First-principles data

Compound, System, Functional, Remark, Result
amorphous phase of In-Ga-Zn-O with 2:1:1 cation stoichiometry, "Ga atom (neighbours O at 1.84, 1.89 and 1.95 Å; nearest metal In at 2.97 Å; 1.75 Å from the defect) with the most spin in its sphere at an O vacancy with one H 2.0 Å away (charge 0; as H on metal; the missing O was bonded to 1 In, 1 Ga and 1 Zn; the metals nearest to the vacant site are Ga at 1.7 Å, In at 2.3 Å, Zn at 2.6 Å, Zn at 2.9 Å and Ga at 3.4 Å)", HSE06 on r2SCAN geometries, a learned potential made the glass; this form is never the stable one in HSE06, s-like net spin within the atom's PAW radius 0.136 electrons; p-orbital spin population in the atom's PAW sphere 0.124 electrons; net spin of d character in the atom's projector augmented-wave sphere 0.003 electrons
amorphous indium gallium oxide with an atomic In:Ga ratio of 1:2, "O atom (neighbours Ga at 1.91 Å (which has 4 O), Ga at 1.92 Å (3 O), In at 2.24 Å (6 O); H at 2.28 Å; 1.93 Å from the defect) at an O vacancy with one H 3.7 Å away (charge 0; as H on metal; the missing O was bonded to 3 Ga; the metals nearest to the vacant site are Ga at 1.7 Å, In at 2.2 Å, In at 2.3 Å, In at 3.0 Å and Ga at 3.4 Å)", HSE06 on r2SCAN geometries, a learned potential made the glass; this form is never the stable one in HSE06, s-like net spin within the atom's PAW radius 0.009 electrons; p-orbital spin population in the atom's PAW sphere 0.057 electrons
amorphous phase of In-Ga-Zn-O with 1:1:2 cation stoichiometry, "Ga atom (neighbours O at 1.81, 1.83 and 1.83 Å; nearest metal Zn at 2.91 Å; 1.77 Å from the defect) with the most spin in its sphere at an O vacancy with one H 4.0 Å away (charge 0; as H on metal; the missing O was bonded to 2 In and 2 Zn; the metals nearest to the vacant site are Ga at 1.8 Å, In at 2.0 Å, Zn at 2.1 Å, Zn at 2.8 Å and Zn at 3.3 Å)", r2SCAN meta-GGA, a learned potential made the glass; this form is never the stable one in HSE06, s-like net spin within the atom's PAW radius 0.043 electrons; p-orbital spin population in the atom's PAW sphere 0.072 electrons; net spin of d character in the atom's projector augmented-wave sphere 0.016 electrons
amorphous Ga-Zn oxide (Ga:Zn = 5:1), "H atom (neighbours Ga at 1.71 Å (which has 4 O), Zn at 1.74 Å (3 O); nearest O at 2.61 and 2.64 Å) at an O vacancy holding one H (charge 0; as H on metal; the missing O was bonded to 2 Ga and 1 Zn; nearest metals Ga at 1.8 Å, Zn at 2.0 Å, Ga at 2.2 Å, Ga at 2.6 Å and Ga at 2.8 Å)", LAK on r2SCAN geometries, a learned potential made the glass; it may ionize in a larger cell; this form is never the stable one in HSE06, s-like net spin within the atom's PAW radius 0.025 electrons
amorphous phase of In-Ga-Zn-O with 5:1:6 cation stoichiometry, "O atom (neighbours Zn at 1.96 Å (which has 4 O), Zn at 1.96 Å (4 O), Zn at 1.98 Å (3 O), In at 2.16 Å (6 O); 3.08 Å from the defect) at an O vacancy with one H 4.0 Å away (charge 0; as H on metal; the missing O was bonded to 4 Zn; the metals nearest to the vacant site are Zn at 1.7 Å, Zn at 1.9 Å, Zn at 2.0 Å, In at 2.5 Å and Zn at 3.2 Å)", HSE06 on r2SCAN geometries, a learned potential made the glass; it may ionize in a larger cell; this form is never the stable one in HSE06, s-like net spin within the atom's PAW radius 0.005 electrons; p-orbital spin population in the atom's PAW sphere 0.036 electrons
amorphous phase of In-Ga-Zn-O with 2:3:1 cation stoichiometry, "O atom (neighbours Ga at 1.87 Å (which has 4 O), In at 2.09 Å (4 O), In at 2.15 Å (5 O); 2.56 Å from the defect) at an O vacancy with one H 3.0 Å away (charge 0; as H on metal; the missing O was bonded to 2 In, 1 Ga and 1 Zn; the metals nearest to the vacant site are In at 1.9 Å, In at 2.0 Å, In at 2.6 Å, In at 2.9 Å and In at 3.4 Å)", LAK on r2SCAN geometries, a learned potential made the glass; the structure isn't a minimum in HSE06; this form is never the stable one in HSE06, s-like net spin within the atom's PAW radius 0.007 electrons; p-orbital spin population in the atom's PAW sphere 0.074 electrons
am-InGaZnO₄, "O atom (neighbours Ga at 1.85 Å (which has 3 O), Zn at 1.91 Å (3 O), Zn at 1.98 Å (4 O); 2.87 Å from the defect) at an O vacancy holding one H (charge 0; as H on metal; the missing O was bonded to 2 Ga and 2 Zn; nearest metals Zn at 1.7 Å, Zn at 2.0 Å, Ga at 2.2 Å, Ga at 2.4 Å and Zn at 3.4 Å)", LAK on r2SCAN geometries, a learned potential made the glass; this form is never the stable one in HSE06, s-like net spin within the atom's PAW radius 0.006 electrons; p-orbital spin population in the atom's PAW sphere 0.059 electrons
amorphous In-Ga-Zn oxide (In:Ga:Zn = 1:3:6), "O atom (neighbours Zn at 1.96 Å (which has 3 O), Zn at 2.05 Å (4 O), In at 2.19 Å (5 O), In at 2.26 Å (5 O); 2.94 Å from the defect) at an O vacancy holding one H (charge 0; as H on metal; the missing O was bonded to 1 Ga and 3 Zn; nearest metals Zn at 1.5 Å, Zn at 1.9 Å, Zn at 2.3 Å, Ga at 2.5 Å and In at 3.6 Å)", HSE06 on r2SCAN geometries, a learned potential made the glass; it may ionize in a larger cell; this form is never the stable one in HSE06, s-like net spin within the atom's PAW radius 0.005 electrons; p-orbital spin population in the atom's PAW sphere 0.038 electrons